Simulation summary

rev-vdW-DF2 gives loss of one F atom from adsorbed SiHF to the surface, forming SiH* and F*, on Si-terminated WSi2(112) in the tetragonal phase (remark: not checked against measurements; the surface itself rearranges) a ΔE_rxn (species adsorbed separately) of -0.34 eV. r²SCAN+rVV10 gives wurtzite AlN with 16.7% Sc on the cation sublattice ((0001) epitaxial film, biaxial strain of -2%, alloy modelled by one Al40Sc8N48 SQS, spatially uniform P reversal passing through hexagonal BN-like layers) a spontaneous polarization Ps (half the switched charge along c) of 134.5 μC/cm2, an anion switching displacement relative to the cations (mean) of 1.224 Å and an effective charge per anion over the polarization reversal path of -2.93 e. HSE06 on r²SCAN+rVV10 geometries predicts that rock salt Ga0.75Sc0.25N with O on 12.5% of the anion sites and compensating vacancies on 4.17% of the cation sites (stress-free, one quasi-random Ga34Sc12N42O6 cell) (remark: this method missed its lab check) has a calculated bandgap energy (counting any defect levels) of 2.79 eV. ωB97M-V//ωB97X-D3(BJ) gives the gas-phase dissociation Ru(allyl)Cl(CO)3⁺ → Ru(allyl)(CO)3 + Cl⁺ (remark: not checked against measurements) a D(0 K) of 8.10 eV. HSE06 on r²SCAN+rVV10 geometries predicts that Mg and V co-doped wurtzite AlN (4.17% and 2.08% of cation sites, respectively) (zero stress, one Al45Mg2VN48 SQS supercell, best unconstrained minimum-energy path found for switching 48 f.u.) (remark: not checked against measurements) has a switching barrier Eb of 84.8 meV per formula unit. PBEsol gives the crystal surface cut parallel to the (1 1 -1) plane of molybdenum disilicide (C11b structure, unreconstructed, vicinal to (110), third lowest-energy edge termination in PBEsol at midway chemical potentials, whose least coordinated atom is Mo with 5 neighbours, with 1 fewer Si atom per period than the crystal and its terraces would have) (remark: not checked against measurements) a work function Φ of 3.71 eV. CCSD(T)//ωB97X-D3(BJ) predicts that gaseous AgCl(CNMe) (name: chloro(methyl isocyanide)silver) (remark: not checked against measurements) has a first vertical ionization energy of 9.17 eV, an ionization energy (adiabatic) of 9.14 eV, an adiabatic electron affinity of 0.58 eV and a vertical electron detachment energy of the anion of 1.65 eV. scalar-relativistic Hartree-Fock gives the Co–Ta pair (neutral atoms, isolated) (lowest potential curve found, separated-atom asymptote set to zero) (remark: not checked against measurements; lacks spin-orbit coupling, which matters here) an interaction energy ΔE_int at 1.6 Å of 10.61 eV, an interaction energy ΔE_int at 1.8 Å of 5.546 eV and an interaction energy ΔE_int at 2 Å of 2.740 eV. rev-vdW-DF2//r²SCAN+rVV10 gives the reaction [C5H7O2]* + Mo(cht)(CO)3 → [C5H7O2]Mo(cht)(CO)2* + CO (Mo(cht)(CO)3 = tricarbonyl(cycloheptatriene)molybdenum) at a full inhibitor layer of acetylacetone (enol) (bound by Hacac + NH2* → C5H7O2* + NH3; 3.4 per nm²), less one molecule per cell, on amorphous Si3N4 with 4.3 NH2 and 4.3 NH per nm² (1.16 nm² cell) (remark: not checked against measurements; its edge-sharing tetrahedra may be unusually reactive; one patch of a glass that a learned potential made; the slab has a lower form) an energy of the adsorbed products relative to the separated reactants of 0.41 eV and an energy of the separated products relative to the separated reactants of 0.55 eV. PBEsol gives off-center H on Ni's site in NiAl in Pm-3m (remark: not checked against measurements) an E_f − E_f,min for H sites, Ni-rich limit bounded by zero native defect formation energy of 0.67 eV, an E_f − E_f,min for H sites, Al-rich limit bounded by zero native defect formation energy of 0.00 eV and a relative formation energy of H (most stable site = 0) at chemical potentials midway between the two limits of 0.17 eV. ωB97M-V//ωB97X-D3(BJ) predicts that the gas-phase silylation Ir(acac)(CO)2 + SiHCl3 → Ir(SiCl3)(CO)2 + Hacac (Hacac: acetylacetone (enol), acac: acetylacetonate) (remark: not checked against measurements) has a reaction enthalpy ΔHr (298 K) of 102.0 kJ mol⁻¹, a Gibbs free energy of the products relative to the reactants at 100 °C and 1 bar of 90.4 kJ mol⁻¹, a Gibbs free energy of the products relative to the reactants at 200 °C and 1 bar of 87.7 kJ mol⁻¹, a Gibbs free energy of the products relative to the reactants at 300 °C and 1 bar of 85.0 kJ mol⁻¹ and a Gibbs free energy of the products relative to the reactants at 400 °C and 1 bar of 82.4 kJ mol⁻¹. PBEsol on r²SCAN+rVV10 geometries gives rutile TiO2 with 4 Ga for Ti and 4 Ta for Ti in 8 formula units (lowest arrangement found, stress-free, space group P-421m, the ideal rutile cell's axes a ≤ b) (remark: not checked against measurements) a site-averaged aa component of the O Born effective charge tensor of -2.61 e, a mean Born charge of oxygen in the b direction of -2.61 e and a mean Z*cc(O) of -2.80 e.